Computed values

crystal & space group & case & method & remark & result & experiment \\
\hline
Al₈AuPt₃ & Pm-3m, No. 221 & - & LAK & - & near-Fermi-level density of states (DOS, window half-width ≈ 0.4 eV) 0.351 states/eV per atom & - \\
W₇Cr₂V₃ & Immm, No. 71 & +2.4% biaxial strain in the (100) plane & HSE12s & - & near-Fermi-level density of states (DOS, window half-width ≈ 0.4 eV) 0.446 states/eV per atom; strain energy E_s 21.15 meV per atom; mean in-plane stress σ_∥ (positive = tensile) 9.292 GPa & - \\
Al₃Mo₃Nb₂TaTi₃ & Cmm2, No. 35 & - & HSE06 hybrid DFT & - & near-Fermi-level density of states (DOS, window half-width ≈ 0.4 eV) 0.375 states/eV per atom; shear modulus (VRH average) 87.92 GPa; Young's modulus E in the Hill approximation 224.4 GPa; highest Gamma-point phonon wavenumber of the calculated cell 332.6 cm^-1; ν (Hill average) 0.276; polycrystalline longitudinal sound velocity 6.171 km/s & - \\
ordered LaAl₀.₅Ga₀.₅ & C2, No. 5 & - & HSE06 hybrid DFT & - & near-Fermi-level density of states (DOS, window half-width ≈ 0.4 eV) 0.757 states/eV per atom & - \\
Fe₃N₂ & I4/mmm, No. 139 & +0.75% uniaxial strain along [100] & r2SCAN meta-GGA & not the ground state; doubtful: the cells may be in different spin or electronic states, so their differences needn't come from the stated change & near-Fermi-level density of states (DOS, window half-width ≈ 0.4 eV) 0.718 states/eV per atom; highest Gamma-point phonon wavenumber of the calculated cell 633.0 cm^-1; largest local magnetic moment (spin contribution) 3.033 μB; strain energy E_s -7.408 meV per atom; uniaxial stress σ (positive in tension) 2.308 GPa & - \\
In2PTe & P4/mmm & - & HSE06 hybrid DFT & - & near-Fermi-level density of states (DOS, window half-width ≈ 0.4 eV) 0.216 states/eV per atom & - \\
PtFrClF₅ & Cm, No. 8 & - & DFT (PBEsol) & - & near-Fermi-level density of states (DOS, window half-width ≈ 0.4 eV) 0.923 states/eV per atom; shear modulus (VRH average) 3.10 GPa; Young's modulus E in the Hill approximation 8.38 GPa; highest Gamma-point phonon wavenumber of the calculated cell 601.3 cm^-1; ν (Hill average) 0.352; polycrystalline longitudinal sound velocity 1.588 km/s & - \\
Pb₂CuAs₃ & Cc, No. 9 & +1.5% biaxial strain in the (010) plane & r²SCAN+SOC & - & near-Fermi-level density of states (DOS, window half-width ≈ 0.4 eV) 0.229 states/eV per atom & - \\
rhombohedral FeLaO₃ & - & - & DFT-LDA & - & near-Fermi-level density of states (DOS, window half-width ≈ 0.4 eV) 0.648 states/eV per atom; spin polarization near E_F -57.51 %; largest local magnetic moment (spin contribution) 2.837 μB & FeLaO3 (Pnma): ordered moment 4.6 μB (for Fe) \\
Cu₂SrO₃ & Pmmn, No. 59 & -1.5% uniaxial strain along [001] & optB86b-vdW & - & near-Fermi-level density of states (DOS, window half-width ≈ 0.4 eV) 0.303 states/eV per atom & - \\
Ga₄Mo₂Ti₅Hf & C2/m, No. 12 & - & BLYP & - & near-Fermi-level density of states (DOS, window half-width ≈ 0.4 eV) 0.638 states/eV per atom & - \\
V₅ZrN₆ & P-3m1, No. 164 & - & HSE06 hybrid DFT & - & near-Fermi-level density of states (DOS, window half-width ≈ 0.4 eV) 0.549 states/eV per atom & - \\
Cr2FeAl & Pmmm & - & mTASK & doubtful & near-Fermi-level density of states (DOS, window half-width ≈ 0.4 eV) 0.630 states/eV per atom; spin polarization near E_F -34.52 %; largest local magnetic moment (spin contribution) 3.247 μB & - \\
HfGe & Pnma, No. 62 & - & WC & - & near-Fermi-level density of states (DOS, window half-width ≈ 0.4 eV) 0.274 states/eV per atom & - \\
HfZrGe2 & Pm & - & HSE06 hybrid DFT & - & near-Fermi-level density of states (DOS, window half-width ≈ 0.4 eV) 0.289 states/eV per atom; highest Gamma-point phonon wavenumber of the calculated cell 269.5 cm^-1; excess enthalpy over a mechanical mixture of Cmcm ZrGe and Cmcm HfGe -0.270 meV per atom & - \\
TiAl & Pmma & - & TPSS & - & near-Fermi-level density of states (DOS, window half-width ≈ 0.4 eV) 0.939 states/eV per atom & - \\
Ru₄Ca₂Sr₂Si₃Ge & I4mm, No. 107 & - & TPSS & - & near-Fermi-level density of states (DOS, window half-width ≈ 0.4 eV) 0.434 states/eV per atom & - \\
Au₂CaSi₂ & Fmmm, No. 69 & - & DFT-LDA & - & near-Fermi-level density of states (DOS, window half-width ≈ 0.4 eV) 0.301 states/eV per atom & - \\
HfZrVNi & P4mm & - & BEEF-vdW & - & near-Fermi-level density of states (DOS, window half-width ≈ 0.4 eV) 1.187 states/eV per atom; spin polarization near E_F -3.01 %; largest local magnetic moment (spin contribution) 0.677 μB & - \\
In₂B₅N₆P & R3m, No. 160 & on the lattice of Ga2B5N6P & HSE12s & - & near-Fermi-level density of states (DOS, window half-width ≈ 0.4 eV) 0.096 states/eV per atom & - \\
La2ScInN & P4/mmm & - & r²SCAN+SOC & - & near-Fermi-level density of states (DOS, window half-width ≈ 0.4 eV) 0.734 states/eV per atom & - \\
InCdRh & Imma, No. 74 & - & HSE03 & - & near-Fermi-level density of states (DOS, window half-width ≈ 0.4 eV) 0.289 states/eV per atom; shear modulus (VRH average) 47.69 GPa; Young's modulus E in the Hill approximation 123.7 GPa; highest Gamma-point phonon wavenumber of the calculated cell 229.5 cm^-1; excess enthalpy over a mechanical mixture of I4/mcm RhIn₂ and I4/mcm RhCd₂ -55.47 meV per atom; ν (Hill average) 0.297 & - \\
AgCu₂Hf₃ & Cmm2, No. 35 & - & DFT (PBEsol) & - & near-Fermi-level density of states (DOS, window half-width ≈ 0.4 eV) 0.515 states/eV per atom; shear modulus (VRH average) 59.59 GPa; Young's modulus E in the Hill approximation 156.1 GPa; highest Gamma-point phonon wavenumber of the calculated cell 184.2 cm^-1; excess enthalpy over a mechanical mixture of P4/nmm HfCu and P4/nmm HfAg 19.58 meV per atom; ν (Hill average) 0.310 & - \\
CGe₉Si₂ & P3m1, No. 156 & - & WC & - & near-Fermi-level density of states (DOS, window half-width ≈ 0.4 eV) 0.097 states/eV per atom & - \\
InTi & Pmma, No. 51 & - & TM & - & near-Fermi-level density of states (DOS, window half-width ≈ 0.4 eV) 1.066 states/eV per atom & - \\
TaNb₂ & C2/m, No. 12 & - & r2SCAN meta-GGA & - & near-Fermi-level density of states (DOS, window half-width ≈ 0.4 eV) 1.340 states/eV per atom; highest Gamma-point phonon wavenumber of the calculated cell 194.0 cm^-1 & - \\
Zn₄Au₄AgMgBa₂ & C2/m, No. 12 & - & HISS & - & near-Fermi-level density of states (DOS, window half-width ≈ 0.4 eV) 0.361 states/eV per atom & - \\
CaSr₃N₄H₂ & P1, No. 1 & - & r2SCAN meta-GGA & - & near-Fermi-level density of states (DOS, window half-width ≈ 0.4 eV) 0.368 states/eV per atom; highest Gamma-point phonon wavenumber of the calculated cell 1263 cm^-1; excess enthalpy over a mechanical mixture of C2/c Sr₂N₂H and C2/c Ca₂N₂H 6.282 meV per atom & - \\
RhTa & P2₁/m, No. 11 & - & HSE06 hybrid DFT & - & near-Fermi-level density of states (DOS, window half-width ≈ 0.4 eV) 0.533 states/eV per atom & - \\
ZnLiZr₂Sc₈ & I4/mmm, No. 139 & - & vdW-DF-cx & - & near-Fermi-level density of states (DOS, window half-width ≈ 0.4 eV) 1.415 states/eV per atom & - \\
La₆Sb₂Se₃S & C2, No. 5 & - & BLYP & - & near-Fermi-level density of states (DOS, window half-width ≈ 0.4 eV) 0.573 states/eV per atom & - \\
Ir₂ZrHfCa & I-4m2, No. 119 & - & DFT-LDA & - & near-Fermi-level density of states (DOS, window half-width ≈ 0.4 eV) 0.634 states/eV per atom & - \\